Simulation summary

Q: What does r²SCAN+rVV10 give for the (010) surface of SrPdPtBi2 (space group P21/m) (ending in SrPdPtBi2 over SrPdPtBi2)?
A: The Sr surface-atom displacement along the outward normal, referenced to the slab center is -0.20 Å, the Pd surface-atom displacement along the outward normal, referenced to the slab center is -0.11 Å and the Pt surface-atom displacement along the outward normal, referenced to the slab center is -0.42 Å.

Q: What does r2SCAN meta-GGA give for ScZr6In (101) (space group P4/mmm) (terminated by a half-occupied layer of ZrIn, with 2 Zr beneath)?
A: The Zr surface-atom displacement along the outward normal, referenced to the slab center is -0.34 Å and the In surface-atom displacement along the outward normal, referenced to the slab center is -0.24 Å.

Q: What does r2SCAN meta-GGA give for WFeP8 (10-10) (space group P-31c) (WP2-terminated, with 2 P beneath)?
A: The W surface-atom displacement along the outward normal, referenced to the slab center is -0.21 Å and the P surface-atom displacement along the outward normal, referenced to the slab center is -0.04 Å.

Task: estimate the r²SCAN+rVV10 result for Ba3GdInS6 (05-54) (space group R-3c) (S-terminated, with S and S beneath).
Answer: S surface-atom displacement along the outward normal, referenced to the slab center 0.00 Å

Task: estimate the r2SCAN meta-GGA result for BaCuSi (100) (space group P213) (Cu-terminated, with Ba beneath).
Answer: Cu surface-atom displacement along the outward normal, referenced to the slab center -0.42 Å

Task: estimate the r2SCAN meta-GGA result for YNiP (10-10) (space group P63/mmc) (terminated by 0.5 Y (out of 2 Y), with Ni (out of NiP), P (out of NiP), 1.5 Y (out of 2 Y) and NiP beneath).
Answer: Y surface-atom displacement along the outward normal, referenced to the slab center -0.35 Å

Task: estimate the r2SCAN meta-GGA result for Sc6S5 (001) (space group C2/m) (terminated by a half-occupied layer of S, with 3 Sc beneath).
Answer: S surface-atom displacement along the outward normal, referenced to the slab center 0.02 Å

Task: estimate the r2SCAN meta-GGA result for Mg2GaVN4 (010) (space group Pmn21) (Mg2N2-terminated, with GaVN beneath).
Answer: N surface-atom displacement along the outward normal, referenced to the slab center -0.03 Å and Mg surface-atom displacement along the outward normal, referenced to the slab center -0.22 Å

Task: estimate the r2SCAN meta-GGA result for TiSi2O6 (100) (space group C2/c) (terminated by a half-occupied layer of O, with Si, a half-occupied layer of O and O beneath).
Answer: O surface-atom displacement along the outward normal, referenced to the slab center -0.03 Å

Task: estimate the r2SCAN meta-GGA result for NbSi (001) (space group Cmcm) (NbSi-terminated, with NbSi beneath).
Answer: Nb surface-atom displacement along the outward normal, referenced to the slab center -0.28 Å and Si surface-atom displacement along the outward normal, referenced to the slab center 0.18 Å

Q: What does r2SCAN meta-GGA give for LaNiBN (100) (space group P4/nmm) (LaNiBN-terminated, with LaNiBN beneath)?
A: The La surface-atom displacement along the outward normal, referenced to the slab center is -0.01 Å, the Ni surface-atom displacement along the outward normal, referenced to the slab center is -0.26 Å, the B surface-atom displacement along the outward normal, referenced to the slab center is -0.09 Å and the N surface-atom displacement along the outward normal, referenced to the slab center is -0.10 Å.

Task: estimate the r2SCAN meta-GGA result for Sr3MgPtO6 (11-20) (space group R-3c) (terminated by 2 Sr, with 2 O beneath).
Answer: Sr surface-atom displacement along the outward normal, referenced to the slab center -0.20 Å

Q: What does r²SCAN+rVV10 give for SrPdSb2 (131) (space group Cmcm) (Pd-terminated, with Sb beneath)?
A: The Pd surface-atom displacement along the outward normal, referenced to the slab center is -0.69 Å.

Task: estimate the r²SCAN+rVV10 result for tin sesquiselenide (001) (space group Pnma) (Se-terminated, with Sn beneath).
Answer: Se surface-atom displacement along the outward normal, referenced to the slab center 0.01 Å

Task: estimate the r2SCAN meta-GGA result for Sr2Fe3O3Se2 (100) (space group Pbam) (O-terminated, with Fe and SrSe beneath).
Answer: O surface-atom displacement along the outward normal, referenced to the slab center -0.39 Å

Q: What does r2SCAN meta-GGA give for NdNi2Si2 (103) (space group I4/mmm) (Ni-terminated, with Si beneath)?
A: The Ni surface-atom displacement along the outward normal, referenced to the slab center is -0.34 Å.

Q: What does r2SCAN meta-GGA give for Sc2Ti2O7 (110) (space group C2/m) (O-terminated, with O and Sc beneath)?
A: The O surface-atom displacement along the outward normal, referenced to the slab center is -0.04 Å.

Task: estimate the r²SCAN+rVV10 result for Ba3Pd2Sb4 (100) (space group C2/m) (terminated by a half-occupied layer of Ba, with Sb beneath).
Answer: Ba surface-atom displacement along the outward normal, referenced to the slab center -0.11 Å

Q: What does r2SCAN meta-GGA give for hexagonal lithium phosphide (10-10) (terminated by a half-occupied layer of Li, with Li2P beneath)?
A: The Li surface-atom displacement along the outward normal, referenced to the slab center is -0.07 Å.

Q: What does r2SCAN meta-GGA give for RbCuO2 (010) (space group Cmcm) (Rb-terminated, with 2 O beneath)?
A: The Rb surface-atom displacement along the outward normal, referenced to the slab center is -0.16 Å.

Task: estimate the r2SCAN meta-GGA result for PrCuSn2 (010) (space group Cmcm) (Sn-terminated, with Pr beneath).
Answer: Sn surface-atom displacement along the outward normal, referenced to the slab center 0.13 Å

Q: What does r2SCAN meta-GGA give for SrCd2 (110) (space group Imma) (Cd-terminated, with Sr beneath)?
A: The Cd surface-atom displacement along the outward normal, referenced to the slab center is -0.25 Å.

Q: What does r²SCAN+rVV10 give for LaY3As4 (110) (space group Cmmm) (terminated by a half-occupied layer of LaY, with 2 As beneath)?
A: The Y surface-atom displacement along the outward normal, referenced to the slab center is -0.54 Å and the La surface-atom displacement along the outward normal, referenced to the slab center is -0.25 Å.

Q: What does r2SCAN meta-GGA give for KNaMoO2F4 (001) (space group P4/nmm) (O-terminated, with Na beneath)?
A: The O surface-atom displacement along the outward normal, referenced to the slab center is 0.01 Å.

Q: What does r2SCAN meta-GGA give for LiNbO3-type magnesium metatitanate (11-20) (O-terminated, with O and O beneath)?
A: The O surface-atom displacement along the outward normal, referenced to the slab center is -0.68 Å.

Task: estimate the r2SCAN meta-GGA result for vanadium dihydride (100) (space group I4/mmm) (VH2-terminated, with VH2 beneath).
Answer: V surface-atom displacement along the outward normal, referenced to the slab center -0.15 Å and H surface-atom displacement along the outward normal, referenced to the slab center 0.06 Å

Q: What does r2SCAN meta-GGA give for Ag3CuO2 (02-21) (space group R-3m) (O-terminated, with Ag3Cu beneath)?
A: The O surface-atom displacement along the outward normal, referenced to the slab center is -0.11 Å.

Q: What does r2SCAN meta-GGA give for sodium hydrogen selenate (011) (space group P21/c) (O-terminated, with O and O beneath)?
A: The O surface-atom displacement along the outward normal, referenced to the slab center is -0.01 Å.

Q: What does r2SCAN meta-GGA give for Rb4Au7Sn2 (10-11) (space group R-3m) (terminated by a half-occupied layer of Au, with RbAu beneath)?
A: The Au surface-atom displacement along the outward normal, referenced to the slab center is -0.57 Å.

Task: estimate the r²SCAN+rVV10 result for the (100) surface of La5ZnTe4 (space group I4/m) (ending in half a plane of LaZn over LaTe).
Answer: La surface-atom displacement along the outward normal, referenced to the slab center -0.21 Å and Zn surface-atom displacement along the outward normal, referenced to the slab center -0.19 Å

Task: estimate the r2SCAN meta-GGA result for TaNiB (100) (space group Cmcm) (TaNiB-terminated, with TaNiB beneath).
Answer: B surface-atom displacement along the outward normal, referenced to the slab center -0.10 Å, Ta surface-atom displacement along the outward normal, referenced to the slab center -0.08 Å and Ni surface-atom displacement along the outward normal, referenced to the slab center -0.13 Å

Task: estimate the r2SCAN meta-GGA result for the (110) surface of Bi3NbO7 (space group P-1) (ending in half a plane of Bi over 2 O).
Answer: Bi surface-atom displacement along the outward normal, referenced to the slab center -0.24 Å